Simulation summary

Calculations on YHfNi2 [P4/mmm] with r²SCAN yield a ρλ along the worst axis of 13.5 ×10⁻¹⁶ Ω m².